DFT results

A (100) film of MgFeF₄ (about 10 Å thick ({110} on the underlying tetragonal axes), with H for the outermost F) was studied in GGA-PBEsol, where its net magnetic moment μ equals 0.7 μ_B/atom.
Within GGA-PBEsol, E-phase TiNiSi is found to have an E_f of -0.9 eV per atom.
Fe₄Co (C2/m, No. 12) was studied in GGA-PBEsol (remark: doubtful), where its V/N equals 10 Å3/atom.
The (010) surface of thenardite (Na2SO4) (Fddd) (12.2 Å film) was studied in GGA-PBEsol, where its specific surface energy equals 0.4 J m-2.
Within GGA-PBEsol, a neutral vacancy on the In sublattice (V_In) in InAlO₃ (R32, No. 155) (40-atom cell) is found to have an avg. 1NN radial relaxation around the defect (+ outward, − inward) of 0.133 Å and a largest displacement of a host atom of 0.466 Å.
A sheet of Pt₂STe (R3m, No. 160) (3 layers) was studied in LDA (remark: doubtful), where its work function φ equals 4.8 eV.
Ba₂SrCaZr₄O₁₂ (I4/mmm, No. 139) was studied in r²SCAN, where its volumetric mass density equals 5.496 g/cm^3, its average nearest-neighbor distance equals 2.245 Å, its length of lattice vector a equals 5.897 Å, its c lattice constant equals 16.67 Å, its average distance between Sr and its 12 nearest neighbours equals 2.919 Å and its average distance between Ca and its 12 nearest neighbours equals 2.911 Å.
CdZn₂Se₃ (P6₃mc, No. 186) was studied in GGA-PBEsol, where its length of lattice vector a equals 4.070 Å, its c lattice constant equals 20.23 Å, its volumetric mass density equals 5.493 g/cm^3, its average nearest-neighbor distance equals 2.470 Å and its minimum distance between any two atoms equals 2.435 Å.
Within GGA-PBE, Sr₄HfZrTi₂O₁₂ (I4/mmm, No. 139) is found to have an electron effective mass of 0.66 m0.
Within PBE0@PBE, α-KHF₂ (I4/mcm, No. 140) is found to have a calculated energy gap of 10.2 eV.
Within GGA-PBE, GaAl₄As₄P (I4̄, No. 82) is found to have a calculated energy gap of 1.5 eV.
Within r²SCAN+rVV10, a sheet of WSeTe (P3̄m1, No. 164) (3 layers) (remark: doubtful) is found to have an electron affinity of 3.5 eV.